Formula & Symmetry & Case & Theory & Remark & Result \\
\hline
diamond cubic silicon & Fd-3m & palladium in an interstitial position (Pd$_\text{i}$), uncharged & DFT (PBEsol) & rough, as an atom is too loosely held to be harmonic & diagonal element of the isotropic on-site force-constant matrix of Pd 3.4 eV/Å² \\
amorphous In-Ga-Zn oxide (In:Ga:Zn = 5:1:3) & - & O atom (bonded to 2 In and 1 Ga; 2.68 Å from the defect) at interstitial H (charge -1; as a hydroxyl; nearest metals In at 2.5 Å, In at 2.6 Å, In at 2.6 Å, Ga at 2.7 Å and Zn at 3.0 Å) & DFT (r2SCAN) & not checked against measurements; a learned potential made the glass; it may ionize in a larger cell; metals trap two of the electrons, and in HSE06 such forms are almost never as stable as charge +1; without the cell's charged background, about 0.2 eV higher per unit of positive charge; with the core hole its sign may differ & O 1s BE shift (initial state only) vs. mean O BE of the defect-free film -0.25 eV; initial-state oxygen 1s core-electron binding energy minus that of the same atom without the defect -0.42 eV \\
reaction Al(Me-amd)I2* → Al(Me-amd)I* + I* on Al/Cu-terminated θ-CuAl2(101) & - & Me-amd: N,N'-dimethylacetamidinate & rev-vdW-DF2 & the saddle has no imaginary mode on a rigid slab & d(Al–I) at the transition state for the bond being cleaved 3.70 Å; net atomic Bader charges summed over the adsorbate in the transition state -0.34 e; zero-point energy correction to the forward activation energy -0.02 eV \\
substitutional W on the Sc site at the Al$_3$Sc(111)/Ru(0001) coincidence interface & - & substituting on the most compressed Sc site, solute coverage 1 atom/0.87 nm², coincidence of 3:13 surface cells, twist angle 16.1°, in-plane strain in Ru of 2.7% and 2.7% & DFT (r2SCAN) & not checked against measurements; an idealized interface, with no sites tried inside the Ru & segregation energy relative to a substitutional site in bulk Al$_3$Sc (negative = favorable segregation) -1.05 eV \\
gaseous Mn(CO) & - & name: carbonylmanganese & binary-encounter-Bethe (BEB) theory on G0W0 levels//ωB97X-D3(BJ) & not checked against measurements & σ$_{ion}$ (total, electron impact, 50 eV) 7.25 Å²; σ$_{ion}$ (total, electron impact, 70 eV) 7.41 Å²; σ$_{ion}$ (total, electron impact, 100 eV) 7.16 Å²; σ$_{ion}$ (total, electron impact, 200 eV) 5.86 Å²; σ$_{ion}$ (total, electron impact, 500 eV) 3.65 Å²; σ$_{ion}$ (total, electron impact, 1000 eV) 2.29 Å² \\
Ag solute at the fcc Ir Σ7 (321)[-111] STGB & - & replacing Ir, 3.62 solute atoms per nm² & PBEsol + Landauer transport & the same calculation in r2SCAN missed its lab check on pure metals' clean boundaries; the solute changed the boundary's structure; the functionals differ widely on the added resistance; may not be converged & Δγ$_{GB}$ (specific resistance change from the clean GB) -0.062 fΩ m²; RA product 0.661 fΩ m²; R̄ 57.2 %; conductance per area from the Landauer formula 0.8643 ×10¹⁵ S/m² \\
Co(tmeda)Cl$_2$* + Si* → Co(tmeda)Cl* + SiCl* on Co(0001) & - & tmeda: tetramethylethylenediamine & harmonic transition-state theory on optB88-vdW//rev-vdW-DF2 & the same calculation in rev-vdW-DF2 missed its lab check on barriers; a bond is so stretched that an adsorbate may be little more than its pieces; close to its periodic image, so may depend on the cell's size; only an estimate, as no saddle converged; further bonds break past the saddle & log10 of the site-normalized forward rate constant in s⁻¹ at unit coverages, 200 °C 8.4; log10 of the site-normalized forward rate constant in s⁻¹ at unit coverages, 300 °C 9.2; log10 of the site-normalized forward rate constant in s⁻¹ at unit coverages, 400 °C 9.8 \\
an antiparallel bilayer of CdI2-type ZnBr2 on ZrS2 in AbC AcB stacking & - & sites lettered from the bottom, anions in capitals, strained to a common lattice & rev-vdW-DF2 with spin-orbit coupling & not checked against measurements & valence-band maximum (VBM) at Γ vs. vacuum above the slab -6.499 eV; contribution of layer 1 from the bottom to the valence band maximum 99 %; contribution of layer 2 from the bottom to the valence band maximum 1 %; conduction band edge at M with respect to the vacuum level above the slab -5.331 eV; CBM weight on layer 1 from the bottom 99 %; CBM weight on layer 2 from the bottom 1 % \\
hydroxylated (101) face of α-cristobalite SiO$_2$ with 4.9 OH nm⁻² present as single silanols & - & band of the twist of CH2 bonded to two C (the higher in wavenumber of 2 such; one mode per cell) at the reacting site after the step O-H* + Ir(MeCp)(chd) → O-Ir(chd)* + MeCpH (chd = 1,3-cyclohexadiene), 1.6 nm² supercell & DFT (PBEsol) & such values missed their lab check in r2SCAN+rVV10; the product may have lower forms & ν̃_harm 1205 cm^-1 \\
decomposition of surface-bound CH$_3$OH to surface-bound CH$_2$OH and H on Ru(0001) with 9.8 coadsorbed CO per nm² & - & 1.02 nm² surface supercell & rev-vdW-DF2 & this method missed its lab check on clean surfaces' barriers; any barrier to entering the layer is left out & transition-state energy relative to the gas-phase reactant 0.10 eV \\
gas-phase insertion reaction of SiF$_2$ with SiH$_2$I$_2$ giving SiHF$_2$SiHI$_2$ & - & - & PW6B95-D3(BJ)//ωB97X-D3(BJ) & the same calculation in ωB97M-V missed its lab check on activation energies & activation enthalpy ΔH‡ at 298 K for the singlet pathway from isolated reactants 90.8 kJ mol⁻¹ \\
gaseous Ti(NHtBu)(OMe)3 & - & name: (tert-butylamido)trimethoxotitanium & binary-encounter-Bethe (BEB) theory on Hartree-Fock orbitals with an ωB97M-V threshold & not checked against measurements & σ$_{ion}$ (total, electron impact, 70 eV) 28.2 Å²; σ$_{ion}$ (total, electron impact, 100 eV) 28.1 Å²; σ$_{ion}$ (total, electron impact, 200 eV) 23.1 Å²; σ$_{ion}$ (total, electron impact, 500 eV) 13.9 Å²; σ$_{ion}$ (total, electron impact, 1000 eV) 8.50 Å² \\
proton dissociation step [Y(C$_2$H$_3$O$_2$)(H$_2$O)$_6$]^2+ <=> [Y(C$_2$H$_3$O$_2$)(OH)(H$_2$O)$_5$]^+ + H^+ in water & - & ligand, in any protonation state: acetate & DLPNO-CCSD(T)/CBS//B3LYP-D4 plus ωB97M-V/SMD solvation with no outer waters and a literature proton hydration energy & the same calculation in ωB97M-V/SMD missed its lab check; the method's mean absolute error on like measurements is 4.4 log units & ionisation constant pKa at 25 °C 8.9 \\
polar orthorhombic (Pca21) ZrO2 with Ge on 6.25% of the cation sites and Sn on 6.25% of the cation sites & - & stress-free, one quasi-random Zr28Ge2Sn2O64 cell, single domain, axis 1 the long one and 3 along the polarization as counted from fluorite & DFT (LDA) & not checked against measurements & elastic constant C$_{11}$ 313 GPa; elastic constant C$_{22}$ 376 GPa; elastic constant C$_{33}$ 378 GPa; elastic constant C$_{23}$ 133 GPa; elastic constant C$_{13}$ 103 GPa; elastic constant C$_{12}$ 129 GPa \\
gas-phase reaction TaF5(NH3) → TaF5 + NH3 & - & - & ωB97M-V//PBE0-D3(BJ) & not checked against measurements & ΔG (700 K, 1 bar) 36 kJ mol⁻¹ \\
the reaction Ru(acac)3* + H* → Ru(acac)2* + Hacac* on Al-terminated RuAl(100) precovered with 11.2 H per nm² & - & 1.61 nm² cell, Hacac: acetylacetone (enol), acac: acetylacetonate & rev-vdW-DF2 & this method missed its lab check on clean surfaces' barriers; the barrier may be far too high, as the path may not begin at the reactant's lowest pose; a lower path, on which other bonds change too, may exist; only an estimate, as no saddle converged & activation energy relative to the separately adsorbed reactants 2.58 eV \\
amorphous Ga-Zn oxide (Ga:Zn = 1:1) & - & O atom (neighbours Ga at 1.81 Å (which has 4 O), Zn at 1.90 Å (4 O), Zn at 1.99 Å (4 O)), defect-free, quenched sample 6, 1 eV broadening, energy scale calibrated to ZnO's measured peak & LAK with a full core hole on r2SCAN geometries & such values missed their lab check; a learned potential made the glass & O K-edge onset energy (σ = 0.25 Mb) 532.28 eV; intensity-weighted mean energy of the O K-edge absorption (528–548 eV) 538.55 eV; O K-edge XAS peak position (1st of 2 peaks) 535.2 eV; energy of the 2nd of 2 maxima in the oxygen K-edge X-ray absorption spectrum 545.6 eV \\
nitrogen dangling bond with two Al neighbours and one Ga neighbour plus an added F atom, near the interface of Si$_3$N$_4$ grown on the polar faces of Al$_{0.25}$Ga$_{0.75}$N & - & 1.0 Å from the Si$_3$N$_4$/N-face Al$_{0.25}$Ga$_{0.75}$N(000-1) interface (interface 2), on the Al$_{0.25}$Ga$_{0.75}$N side & hybrid DFT (HSE06) & one site in one model; the passivant doesn't stay bonded at the defect; the defect moves or rebonds away from this site; its depth differs with its charge & net magnetic moment (spin only) in charge state -1 1 μ_B; length of the shortest bond formed by the F atom, with Al, charge state -1 1.749 Å; IAO partial charge on F (charge state -1) -0.60 e; largest atomic Hirshfeld spin population, on N, charge state -1 0.69 μ_B \\
2H-molybdenum diselenide & - & iron-on-molybdenum substitution (Fe$_\text{Mo}$) & hybrid DFT (HSE06) & a charge may not be stable; unreliable, as a larger cell changes the relaxation energy greatly; this method missed its lab check on levels & reorganization energy for hole capture by the q = -1 defect 0.09 eV; avg. phonon energy (h⁺ capture at q = -1) 18 meV \\
hydroxylated anatase TiO2(001), with 4.7 terminal OH per nm² & - & surface O atom (bonded to H and Ti, and to Zr of the adsorbate; donating an H bond to O; 0.1 Å below the adsorbate-free surface's top heavy atom) beside reacted Zr(NMe2)4 (turned into C8H26N4Zr (with H2 from the slab, on O)), coverage 0.78 per nm² & PBEsol ΔSCF on r2SCAN+rVV10 geometries & its lab check passed, but had no case like this; the real surface's full reconstruction is left out; other products may be lower & E$_B$(O 1s) (adsorbate-free surface E$_{vac}$ = 0, calibrated to one experimental line) 536.92 eV; E$_B$(O 1s) − E$_B$(substrate O 1s) 1.24 eV \\
amorphous phase of GeO$_2$ & - & one He atom, static geometry at the minimum-energy site of one simulation cell, centre 3.09 Å from the closest atom of the guest-free glass, closest contact He···O = 3.08 Å & r2SCAN+rVV10 & a learned potential made the glass & maximum guest harmonic frequency in the frozen-host approximation 100 cm^-1; guest harm. vib. freq. (2nd highest, glass fixed) 70 cm^-1 \\
W–O bond scission in WO$_2$(OH)-OWO$_2$OH, a molecular model of WO$_3$, via acidic hydrolysis with H$_3$O⁺ in water & - & 2 extra explicit H2O, [etchant] = 1 M, hydrolysis pathway & ωB97M-V/SMD//B3LYP-D4 & this method missed its lab check; rough, as its top isn't a saddle; the metal has fewer neighbors than in many solids, so may react far more easily than its film; the metal may hold too few waters; ωB97M-V's barriers on metals are below measured ones; forms with a further bridge, which can be much lower, were left out & gas-phase electronic energy term in the Gibbs free energy barrier ΔG‡ at 25 °C 47.9 kJ mol⁻¹; contribution of implicit solvation to the free energy of activation at 25 °C -12.8 kJ mol⁻¹; zero-point correction to the Gibbs free energy barrier at 25 °C -4.5 kJ mol⁻¹; thermal enthalpy part of the Gibbs energy barrier at 25 °C 1.7 kJ mol⁻¹; entropy term (-TΔS) of the free energy barrier at 25 °C -5.3 kJ mol⁻¹ \\
free-standing fluorite (Fm-3m) CeO$_2$(111) slab with 6 cation layers & - & (1×2) slab cell, clean, 2 La-for-Ce substitution and 1 V_O per 102 Å² surface unit cell, dopants in the surface cation plane & r2SCAN+rVV10 & not checked against measurements & average bond-vector change from doping in cation layer 1, counting from the doped side 0.30 Å; average bond-vector change from doping in cation layer 2, counting from the doped side 0.13 Å; average bond-vector change from doping in cation layer 3, counting from the doped side 0.02 Å; average bond-vector change from doping in cation layer 4, counting from the doped side 0.01 Å; average bond-vector change from doping in cation layer 5, counting from the doped side 0.00 Å; average bond-vector change from doping in cation layer 6, counting from the doped side 0.00 Å \\
amorphous In-Ga oxide (In:Ga = 3:1) & - & In atom (bonded to 6 O; 2.65 Å from the defect) at interstitial H (charge +1; as a hydroxyl; nearest metals In at 2.5 Å, In at 2.7 Å, In at 2.9 Å, In at 3.2 Å and In at 3.3 Å) & HSE06 on r2SCAN geometries & such values missed their lab check, which had only other elements; a learned potential made the glass & ¹¹⁵In nuclear quadrupole coupling constant (C_Q) -179 MHz \\